Computed values

Formula & Space group & Method & Density [g/cm³] & Mean distance to the nearest neighbour [Å] & Lattice constant a [Å] & Lattice constant b [Å] & Lattice constant c [Å] & Β of the conventional cell [°] \\
\hline
BaLiBO3 & C2/m, #12 & r²SCAN & 4.538 & 1.740 & 9.299 & 5.472 & 5.866 & 95.21 \\